Computed values

[DFT-HSE06] tetragonal Th2SnO5 in P4/nmm: volume = 16 Å³/atom
[optB86b-vdW] tetragonal RbAl2SbTe2 in P-4m2: volume = 33 Å³/atom
[r2SCAN+rVV10] tetragonal ScGeTe in P4/nmm: volume = 22 Å³/atom
[DFT-PBEsol] monoclinic RhIr3GaGe3 in Pm: density = 13.04 g/cm³, states at Fermi level = 0.51 per eV per atom
[DFT-r2SCAN] orthorhombic Cd4SeS3 in Pmn2_1: shear modulus = 16 GPa, Young's modulus = 45 GPa
[r2SCAN+rVV10] rhombohedral Th3PaC4 in R-3m: shear modulus = 76 GPa, Young's modulus = 194 GPa
[r2SCAN+U] Ca14Ti13O38H3(OH) in Pm: density = 3.83 g/cm³, energy above competing phases = 33 meV/atom
[r2SCAN+rVV10] BeP2O6 in C2/m: net moment = 0.0 μB/atom
[DFT-r2SCAN] orthorhombic CaFe2Pt in Cmcm: energy of formation = -0.3 eV/atom
[DFT-r2SCAN] tetragonal CaRu2Ge2 in I4/mmm: theoretical band gap = 0.0 eV
[DFT-HSE06] AgSc15O16(SeO3)8 in P1: theoretical band gap = 2.1 eV
[DFT-r2SCAN] Hf6RhGa2 in P-62m: shear modulus = 65 GPa, Young's modulus = 167 GPa
[DFT-r2SCAN] orthorhombic HgCd3O4 in Cmmm: density = 9.23 g/cm³, energy above competing phases = 57 meV/atom, cohesive energy = 2.88 eV/atom
[DFT-r2SCAN] monoclinic Sr8Mn2FeN8 in C2/m (remark: the magnetic order is undecided): largest atomic moment = 2.49 μB, magnetisation = 0.00 T, size of the spin polarisation at Fermi level = 100 %, lead of parallel spins over the best other order = -5 meV per magnetic atom
[r2SCAN+rVV10] tetragonal KNaNd4Co4Si4 in P4mm (remark: 4f moments left out): net moment = 0.0 μB/atom
[DFT-r2SCAN] orthorhombic NbRuBe in Pmma: volume = 13 Å³/atom
[r2SCAN+rVV10] monoclinic Cs2HgSnSe4 in C2/c: density = 5.27 g/cm³, energy above competing phases = -12 meV/atom, cohesive energy = 2.98 eV/atom
[DFT-r2SCAN] monoclinic Sr3MgSi2O8 (tristrontium magnesium disilicate) in C2/c: net moment = 0.0 μB/atom
[r2SCAN+rVV10] K4Ba8SbAs3O4 in Pm: bulk modulus = 39 GPa
[r2SCAN+rVV10] monoclinic NiTiF8 in C2: volume = 11 Å³/atom
[r2SCAN+rVV10] orthorhombic BaPbS2 in Amm2: electron mass in the lightest direction = 0.20 mₑ, electron mass in the heaviest direction = 3.03 mₑ, electrons' distance to the next band at their edge = 0.62 eV, electrons' least distance to the next band, among the states near their edge = 0.28 eV, distance from the electrons' edge to the other spin's = 0.00 eV, hole mass in the lightest direction = 0.38 mₑ
[r2SCAN+rVV10] (SF6)(F2) in Cmcm: theoretical least direct gap = 4.63 eV
[DFT-HSE06] monoclinic CuMo2SbO8 in C2/c: theoretical band gap = 1.5 eV
[DFT-r2SCAN] rhombohedral Mg2Ni3Cu in R-3m: density = 6.10 g/cm³, cohesive energy = 3.68 eV/atom, states at Fermi level = 0.713 per eV per atom